Compound & Theory & Remark & Static k value \\
\hline
amorphous In52Ga40Zn8 oxide & r2SCAN & a learned potential made the glass & 16.3 \\
a-Zn-Ga-Sn-O (cation ratio Zn:Ga:Sn = 48:35:17) & r2SCAN & a learned potential made the glass & 15.0 \\
a-Zn-Ga-Si-Ge-O (cation ratio Zn:Ga:Si:Ge = 50:27:17:6) & r2SCAN & a learned potential made the glass & 10.3 \\
a-(Al$_{0.92}$Y$_{0.08}$)$_{2}$O$_{3}$ & r2SCAN & a learned potential made the glass & 9.42 \\